Calculations on a scandium substitutional on zinc (Sc<sub>Zn</sub>) in cubic Zn<sub>4</sub>SeS<sub>3</sub> (P-43m) (an ordered alloy) with DD-RSH-CAM yield a nearest-neighbour distance d<sub>NN</sub> of Sc (neighbour: S), charge +1 of 2.43 Å, a Sc off-site displacement, q = +1 of 0.05 Å, a nearest-neighbour distance d<sub>NN</sub> of Sc (neighbour: S), charge 0 of 2.49 Å, a Sc off-site displacement, q = 0 of 0.12 Å, a nearest-neighbour distance d<sub>NN</sub> of Sc (neighbour: S), charge -1 of 2.45 Å and a Sc off-site displacement, q = -1 of 0.35 Å.